First-principles data

According to LDA, SnCl3 (space group C2/m) (at 8 GPa) (remark: doubtful: the cells may differ in a second way, such as a distortion that only some of them made, so their differences needn't come from the stated change; without LO-TO splitting) has a top optical phonon of 373 cm⁻¹. According to r2SCAN+rVV10, MnPt (space group P4/mmm) (+1.6% uniaxial strain along [001]) has a net moment of 0.00 μB per atom. At the r2SCAN level, ordered Cd0.6Zn0.4S0.8Se0.2 (space group R3m) (-0.5% uniaxial strain along [11-20]) shows a calculated band gap of 1.21 eV. According to TM, Cd2Pt (space group Cmcm) (remark: doubtful: it includes the strain energy of another functional's geometry) has an energy of formation of -0.24 eV per atom. According to r2SCAN, AlCuNi2 (space group I-4m2) has a resistivity times mean free path, ρλ (in the basal plane) of 11.86 10⁻¹⁶ Ω m² and a resistivity times mean free path, ρλ (along c) of 5.848 10⁻¹⁶ Ω m². According to PET-OMat-S (machine-learned potential), KAlSbH (space group R3m) (+2% biaxial strain in the (0001) plane, other dimensions held) has an energy relative to the unstrained cell of 4.975 meV/atom and a mean in-plane stress, positive in tension of 1.436 GPa. According to PBEsol, ordered Mg0.8Cd0.2Te (space group R3m) has a lowest optical phonon at the zone centre (negative if imaginary) of 21.72 cm⁻¹, a mean electronic relative permittivity of 6.129, a mean lattice thermal conductivity at 300 K of 5.443 W/(m K), a lattice thermal conductivity across the c axis at 300 K of 6.107 W/(m K), a mean lattice thermal conductivity at 300 K with a single isotope of each element of 5.567 W/(m K) and a long-wavelength refractive index (mean over directions) of 2.476. According to PBEsol, La2AgMg (space group Amm2) has a mean Fermi velocity of 3.336 10⁵ m/s, a shear modulus (Hill average) of 15.53 GPa, a Young's modulus (Hill average) of 40.81 GPa, a Poisson's ratio (Hill average) of 0.314, a longitudinal speed of sound in a polycrystal of 3.036 km/s and a transverse speed of sound in a polycrystal of 1.581 km/s. According to r2SCAN, Mg2LaTaSe6 (space group R-3) has a calculated band gap of 0.92 eV. At the r2SCAN level, PtVGe (space group P21/m) (+1.5% biaxial strain in the (100) plane) shows a volume of 14.7 Å³ per atom. At the PBEsol level, TlLi3I4 (space group Cmmm) shows a mean electronic relative permittivity of 4.932 and a long-wavelength refractive index (mean over directions) of 2.221. At the DD-RSH-CAM level, MoN2 (space group P63/mmc) (at 7.5 GPa) shows a calculated smallest direct gap of 1.532 eV.